Computed values

Formula, Case, Functional, Remark, Result
reaction Rh(acac)(cod)* → Rh(acac)* + cod* on Rh(211) precovered with 11.2 B per nm², "1.78 nm² cell, acac: acetylacetonate, cod: 1,5-cyclooctadiene", rev-vdW-DF2, "this method missed its lab check on clean surfaces' barriers; the surface itself rearranges; the barrier may be far too high, as the path may not begin at the reactant's lowest pose; DFT didn't follow the whole path", activation energy from the adsorbed reactant 0.68 eV
elementary step RuCl₄* → RuCl₃* + Cl* at the Al/Ru-terminated (110) surface of RuAl, -, r²SCAN+rVV10//rev-vdW-DF2, "the same calculation in rev-vdW-DF2 missed its lab check; may be bound too weakly, as this method favours another spin; it probably has a faster way to split; the slab's lower magnetic state isn't used", activation energy from the adsorbed reactant 0.47 eV; transition-state energy referenced to the vapour-phase reactant -5.85 eV
"cleavage of adsorbed BN(C(CH₃)(NCH₃))(CH₃) into surface-bound N,N'-dimethylacetamidinate and B* on the (0001) face of cobalt", "Me-amd: N,N'-dimethylacetamidinate", r²SCAN+rVV10//rev-vdW-DF2, the same calculation in rev-vdW-DF2 missed its lab check, activation energy from the adsorbed reactant 1.78 eV
the reaction CH3O* → CH3* + O* on Al/Cu-terminated η2-CuAl(001) (axes b < c < a), -, optB88-vdW//rev-vdW-DF2, the same calculation in rev-vdW-DF2 missed its lab check, activation energy from the adsorbed reactant 1.50 eV
the reaction Al(CH3)ClI* → Al(CH3)I* + Cl* on Al/Cu-terminated θ-CuAl2(101), -, optB88-vdW//rev-vdW-DF2, the same calculation in rev-vdW-DF2 missed its lab check; the top lies below the separated reactants or products, activation energy from the adsorbed reactant 0.05 eV; transition-state energy referenced to the vapour-phase reactant -1.55 eV
the reaction MoH2(EtCp)2* → MoH2(cyclo[C(CHCH3)CHCHCHCH])(EtCp)* + H* on Mo(110) precovered with 9.1 H per nm², 1.75 nm² cell, r²SCAN+rVV10//rev-vdW-DF2, "the same calculation in rev-vdW-DF2 missed its lab check on clean surfaces' barriers; an adsorbate's ring lies on the surface, and has nearly left its metal", activation energy from the adsorbed reactant 0.65 eV
"Ru(cyclohexa-1,3-diene)(CO)₃_ads → Ru(CO)₃_ads + cyclohexa-1,3-diene_ads on the (101̄5) facet of ruthenium", "chd: 1,3-cyclohexadiene", RPBE//rev-vdW-DF2, "the barrier may be far too high, as the path may not begin at the reactant's lowest pose; it probably has a faster way to split; DFT didn't follow the whole path", activation energy from the adsorbed reactant 1.38 eV
SiBrCH₃* → SiCH₃* + Br* on Si-terminated ZrSi₂(021) (c < a < b), -, RPBE//rev-vdW-DF2, -, activation energy from the adsorbed reactant 0.34 eV
splitting of surface-bound SiCl₂ into adsorbed SiCl and one chlorine adatom on the silicon-terminated (110) face of Mo₃Si precovered with 14.8 fluorine atoms per square nanometer, supercell area of 1.35 nm², optB88-vdW//rev-vdW-DF2, "the same calculation in rev-vdW-DF2 missed its lab check on clean surfaces' barriers; the surface itself rearranges; the layer rearranges into a lower form than its reference; the layer has a lower arrangement that the search missed; the barrier may be too high, as the path starts above the reactants' lowest state; counts from the reactant's rearranged layer; the top may be too high, as its layer is in a higher form than the reactant's; may include a further rebuilding of the surface; only an estimate, as no saddle converged", activation energy from the adsorbed reactant 1.29 eV
surface reaction SiBrN(CH₃)₂_ads → SiN(CH₃)₂_ads + Br_ads on tetragonal MoSi₂(110) terminated by both Mo and Si atoms, -, optB88-vdW//rev-vdW-DF2, the same calculation in rev-vdW-DF2 missed its lab check; the saddle has no imaginary mode on a rigid slab, activation energy from the adsorbed reactant 0.32 eV
formation of ring-opened SiOCH(CH₂N(CH₃)₂)(CH₃)* from cyclo[CH(CH₃)CH₂N(CH₃)₂SiO]* on Ni(111), -, RPBE//rev-vdW-DF2, the surface itself rearranges; further bonds break past the saddle, activation energy from the adsorbed reactant 2.85 eV
Ir(CH₂CHCH₂)(CH₂CHCH)(a) → Ir(CH₂CHCH₂)(a) + CH₂CHCH(a) on the iridium (100) surface, -, RPBE//rev-vdW-DF2, -, activation energy from the adsorbed reactant 0.36 eV
SiCl₃* → SiCl₂* + Cl* on Ru/Si-terminated CsCl-type RuSi(110) with 14.4 Si/nm² preadsorbed, supercell area of 0.97 nm², RPBE//rev-vdW-DF2, -, activation energy from the adsorbed reactant 0.84 eV
dissociation of adsorbed CH₂ into CH* and H* on Al-terminated Ni₂Al₃(101̄1), -, RPBE//rev-vdW-DF2, -, activation energy from the adsorbed reactant 1.39 eV
cleavage of adsorbed SiH₃CH₃ to adsorbed CH₃ plus adsorbed SiH₃ on Si-terminated MnP-type RhSi(011) (b < a < c) precovered to 12.6 Si per nm², supercell area of 1.58 nm², optB88-vdW//rev-vdW-DF2, the same calculation in rev-vdW-DF2 missed its lab check on clean surfaces' barriers; the search may have missed a lower arrangement of the layer, activation energy from the adsorbed reactant 1.66 eV; reverse barrier referenced to the products adsorbed separately 2.40 eV; transition-state energy referenced to the vapour-phase reactant 1.23 eV
"loss of one H atom from adsorbed CH₃C(CH₃)OH to the W(110) surface, leaving CH₃C(CH₂)OH* and H*", -, r²SCAN+rVV10//rev-vdW-DF2, the same calculation in rev-vdW-DF2 missed its lab check, activation energy from the adsorbed reactant 0.36 eV
H loss from adsorbed Ni(CH₂CHCH₂)₂ to give Ni(CH₂CHCH₂)(CH₂CHCH)* and H* on the Al/Ni termination of NiAl(110) after preadsorption of 2.1 CH₃CH(CH₂)CH₃/nm², supercell area of 0.94 nm², rev-vdW-DF2, this method missed its lab check on clean surfaces' barriers, "activation energy from the adsorbed reactant 0.43 eV; transition-state energy referenced to the vapour-phase reactant -0.48 eV; coverage-induced shift of the transition-state energy from its clean-surface value, both relative to the gas phase -0.16 eV"
SiCl₃N(C(CH₃)(NCH(CH₃)₂))(CH(CH₃)₂)* decomposition to SiCl₃* and iPr-amd* on CoSi₂(110) with Co/Si termination, "iPr-amd: N,N'-diisopropylacetamidinate", optB88-vdW//rev-vdW-DF2, "the same calculation in rev-vdW-DF2 missed its lab check; a lower, chelated state may have been missed; only an estimate, as no saddle converged", activation energy from the adsorbed reactant 1.03 eV
splitting of surface-bound SiH₄ into adsorbed SiH₃ and one hydrogen adatom on the silicon-terminated (101̄2) face of TaSi₂ precovered with 6.5 iodine atoms per square nanometer, supercell area of 1.53 nm², r²SCAN+rVV10//rev-vdW-DF2, "the same calculation in rev-vdW-DF2 missed its lab check on clean surfaces' barriers; the surface itself rearranges; an adsorbed state may be short-lived; the barrier may be far too high, as the path may not begin at the reactant's lowest pose; the layer rearranges into a higher form than its reference, and a lower one may exist; the search may have missed a lower arrangement of the layer; getting through the layer probably has a higher barrier", activation energy from the adsorbed reactant 1.06 eV
elementary step SiH₂I₂* → SiHI₂* + H* at the Si/Ti-terminated (0001) surface of Ti₅Si₃, -, optB88-vdW//rev-vdW-DF2, "the same calculation in rev-vdW-DF2 missed its lab check; the program warned about an electronic state; an adsorbate has partly split; the barrier may be too low, as DFT didn't follow the whole path; it probably has a faster way to split", activation energy from the adsorbed reactant 0.45 eV
the reaction AlF3* → AlF2* + F* on Pt(111), -, RPBE//rev-vdW-DF2, -, activation energy from the adsorbed reactant 1.20 eV; transition-state energy referenced to the vapour-phase reactant 0.87 eV
"surface reaction IrCl(CO)₃* → Ir(CO)₃* + Cl* over IrSi(011), Si-terminated, axes b < a < c, with a preadsorbed Ir density of 19.1 per nm²", supercell area of 1.57 nm², r²SCAN+rVV10//rev-vdW-DF2, the same calculation in rev-vdW-DF2 missed its lab check on clean surfaces' barriers; an adsorbed state may be short-lived; it may split as it lands; the top lies below the separated reactants or products, activation energy from the adsorbed reactant -0.02 eV
dissociation of adsorbed SiH₃CH₃ into adsorbed CH₃ and SiH₃ on the Si-terminated (112) surface of tetragonal WSi₂ carrying 14.5 Si adatoms per nm², supercell area of 1.24 nm², rev-vdW-DF2, this method missed its lab check on clean surfaces' barriers; the surface itself rearranges; the layer rearranges into a lower form than its reference; an adsorbed state may be short-lived; the search may have missed a lower arrangement of the layer, activation energy from the adsorbed reactant 1.88 eV
dissociation of adsorbed SiCl₃I into adsorbed SiCl₂I and Cl on Ni/Si-terminated NiSi(010) (b < a < c setting), -, rev-vdW-DF2, "this method missed its lab check; only an estimate, as no saddle converged", activation energy from the adsorbed reactant 0.18 eV; transition-state energy referenced to the vapour-phase reactant -0.45 eV